Computed values

r²SCAN run on Ge3Si (Pm), neutral Si vacancy (site 3 of 4), 64-atom cell, Si-rich (remark: doubtful) finished: E_f = 2.6 eV